an O vacancy near the interface of amorphous La2O3 on amorphous SiO2, 4.9 Å into the amorphous La2O3 from interface 1, at a site bonded to 4 La; TASK (remark: one site in one model; includes a wider rearrangement of the stack; not converged with the cell's size; the same calculation in HSE06 missed its lab check); (+1/0) charge transition level above the VBM of amorphous La2O3: 3.63 eV